P63/mmc MoS2(0001) on R-3m NaScO2(0001); r2SCAN+rVV10; work of separation: 0.41 J/m²; shortest distance across: 3.03 Å; interface dipole: 2.43 eV